DFT results

DFT (r2SCAN) run on SC16 GaAs finished: V_zz at the Ga nucleus = -2.57 ×10²¹ V/m², Ga-site field-gradient asymmetry parameter = 0.00, magnitude of the Ga quadrupole coupling constant = 10.6 MHz, highest ν_NQR(Ga) = 5.31 MHz, V_zz at the As nucleus = -7.51 ×10²¹ V/m², As-site field-gradient asymmetry parameter = 0.00
DFT (r2SCAN) run on Hf3PSe3 (#214) finished: V_zz at the Se nucleus = 8.92 ×10²¹ V/m², Se-site field-gradient asymmetry parameter = 0.01
r²SCAN+U run on MgSc2V2O8 (C2) finished: V_zz at the Mg nucleus = 1.61 ×10²¹ V/m², Mg-site field-gradient asymmetry parameter = 0.67, magnitude of the Mg quadrupole coupling constant = 7.74 MHz, highest ν_NQR(Mg) = 2.16 MHz
DFT (r2SCAN) run on Ti8CoAg3 (#123) finished: V_zz at the Co nucleus = -0.54 ×10²¹ V/m², Co-site field-gradient asymmetry parameter = 0.00, magnitude of the Co quadrupole coupling constant = 5.51 MHz, highest ν_NQR(Co) = 1.18 MHz
DFT (r2SCAN) run on SrPt3As (#99) finished: V_zz at the Sr nucleus = 1.59 ×10²¹ V/m², Sr-site field-gradient asymmetry parameter = 0.00, magnitude of the Sr quadrupole coupling constant = 11.7 MHz, highest ν_NQR(Sr) = 1.95 MHz, V_zz at the As nucleus = -2.24 ×10²¹ V/m², As-site field-gradient asymmetry parameter = 0.00
DFT (r2SCAN) run on MnRhVSe4 (P1) finished: V_zz at the V nucleus = -5.14 ×10²¹ V/m², V-site field-gradient asymmetry parameter = 0.52, magnitude of the V quadrupole coupling constant = 6.47 MHz, highest ν_NQR(V) = 1.35 MHz
r²SCAN+rVV10 run on C16H28N6O16U2 (#2) finished: V_zz at the U nucleus = 98.0 ×10²¹ V/m², U-site field-gradient asymmetry parameter = 0.29
DFT (r2SCAN) run on K4Ti2(O2)2F8·H2O (#15) finished: V_zz at the Ti nucleus = 1.38 ×10²¹ V/m², Ti-site field-gradient asymmetry parameter = 0.98, magnitude of the Ti quadrupole coupling constant = 8.23 MHz, highest ν_NQR(Ti) = 1.58 MHz, V_zz at the H nucleus = 3.83 ×10²¹ V/m², H-site field-gradient asymmetry parameter = 0.10